Simulation summary

Al4Sb3As (P-43m), P in an interstitial position, ordered alloy
functional: r2SCAN+rVV10
shortest P–Al bond length, q = +1: 2.26 Å
shortest P–Al bond length, q = -1: 2.31 Å